compound; space group; lab value; theory; n_max − n_min; index of refraction
Cr₂P₂O₇; C2/c; -; PBEsol+U, of the electrons alone, at long wavelengths; 0.082; 1.795
La2Ti2O5S2; I4/mmm; -; r²SCAN, of the electrons alone, at long wavelengths; 0.020; 2.496
Ag₂Hg₃Ga₂S₂Cl₆; P-1; -; HSEsol, of the electrons alone, at long wavelengths; 0.546; 2.053
BaPbHf2S6; Pmn21; -; HSEsol, of the electrons alone, at long wavelengths; 0.023; 2.906
Li₂ZnAl₂(CN₂)₅; C222₁; -; B3LYP, of the electrons alone, at long wavelengths; 0.585; 1.882
Na2BiInSe4; P2/c; -; r²SCAN, of the electrons alone, at long wavelengths; 0.503; 3.271
AgBi₂InS₅; C2/m; -; r²SCAN, of the electrons alone, at long wavelengths; 0.337; 3.279
LiZnAlS₃; Cc; -; r²SCAN, of the electrons alone, at long wavelengths; 0.037; 2.110
Cu(BF₄)F; C2/m; -; HSE06, on the structure from r²SCAN+U+rVV10, of the electrons alone, at long wavelengths; 0.067; 1.390
TiSnF6; P1; -; r²SCAN, of the electrons alone, at long wavelengths; 0.080; 1.707
K7NaNb8O16F16; P1; -; r²SCANh, of the electrons alone, at long wavelengths; 0.211; 1.728
Tl₂Hg₄AlBr₃Cl₆; P-1; -; HSEsol, of the electrons alone, at long wavelengths; 0.366; 1.903
SrLaAlHfO6; R3; -; r²SCAN, of the electrons alone, at long wavelengths; 0.037; 2.053
TaV3O10; P4/n; -; r²SCAN, of the electrons alone, at long wavelengths; 0.392; 2.347
Sc₄Ti₃O₁₂; R3m; -; r²SCAN, of the electrons alone, at long wavelengths; 0.007; 2.173
BiAsO₃; P-1; -; r²SCAN, of the electrons alone, at long wavelengths; 0.140; 2.255
CaTa₂O₆; P-31m; -; r²SCAN, of the electrons alone, at long wavelengths; 0.332; 1.993
orthorhombic I TiO₂; -; size of the birefringence = 0.117 (brookite, single crystal, at 589 nm), refractive index = 2.7 (brookite); HSE06, of the electrons alone, at long wavelengths; 0.060; 2.502
Si₂C₅; Pna2₁; -; r²SCAN, of the electrons alone, at long wavelengths; 0.741; 3.647
RbHf₆(CN₂)₂F₂₁; Fmm2; -; r²SCANh, of the electrons alone, at long wavelengths; 0.195; 1.471
Pb₃SnGe₄Te₈; Cm; -; r²SCAN, of the electrons alone, at long wavelengths; 0.252; 5.717
TeSeO₄; Ima2; -; HSE06, of the electrons alone, at long wavelengths; 0.397; 1.984
K₃CuO; Pm-3m; -; r²SCAN, of the electrons alone, at long wavelengths; 0.000; 2.197
rock-salt CaTe; -; -; HSE06, of the electrons alone, at long wavelengths; 0.000; 2.398